MoPt7 (space group I4/mmm), neutral Pt vacancy (next to 12 Pt), 40-atom cell | r²SCAN+SOC | density of states within about 0.4 eV of the Fermi energy: 1.060 states/eV per atom